Computed values

## tetraboron carbide (#8), face: (0 1 0)
a search for surface states (r2SCAN) results
computed surface band gap: 0.89 eV

## strontium zincate (#62)
r2SCAN+rVV10 results
bulk modulus K: 106 GPa

## LaAg2Zn3 (#191), v_La⁰, μ_La at the La-rich limit
DFT-r2SCAN results
formation enthalpy: 2.84 eV

## CuGaSnS4 (#82)
DFT-HSE06 results
computed band gap: 2.12 eV

## (112)-oriented Pt5AgSi surface (#123)
DFT-PBEsol results
E_vac − EF: 5.43 eV

## (0001)-oriented Mn2Pd7Sn3 surface (#164)
DFT-r2SCAN results
surface energy γ: 1.26 J/m2

## ScAsTe (#62)
a search for surface states (r2SCAN+rVV10) results
remark: a narrow gap among heavy atoms, without spin-orbit coupling
computed extension of empty surface states into the gap from the conduction band edge: 0.03 eV
computed energy by which filled surface states extend into the bandgap: 0.00 eV
computed portion of the bandgap spanned by surface states: 0.03 eV

## CaAsS3 (#14)
r2SCAN+rVV10 results
self-trapping energy of the electron polaron: 0.49 eV
electron polaron level depth (E_CBM − ε_pol): 1.52 eV

## (112)-oriented Ta2CoB2 surface (#71)
DFT-r2SCAN results
remark: on (112), O next to Ta, H to Co and Ta
H2O dissociation barrier relative to the adsorbed molecule at the r2SCAN level: 0.32 eV
dissociative chemisorption energy of H2O with fragments on neighbouring sites at the r²SCAN level: -2.06 eV

## Tl2Zn3F8 (R-3m)
DFT-HSE06 results
computed band gap: 4.91 eV

## (10-14)-oriented LuBi(BO3)2 surface (#148)
r2SCAN+rVV10 results
IP: 6.23 eV

## Ca3Ag3Zn8 (#71), compare: mixture
BEEF-vdW against the same mixture relaxed again results
remark: relaxed again to a volume 10% larger than its try's
BEEF-vdW decomposition energy ΔEd (compound minus competing-phase mixture): -4 meV/atom

## Nb4GaC2 (#194)
DFT-r2SCAN results
shear modulus G: 116 GPa
Young modulus: 293 GPa

## Sc4C3 (I-43d)
r2SCANh results
ΔEf: -0.66 eV per atom

## Ni5GeO4(BO3)2 (Pnma)
r2SCAN+U results
computed fundamental gap including spin–orbit effects: 3.42 eV

## Al31Ge16BS16 (#3)
r2SCANh results
V/N: 21.5 Å^3/atom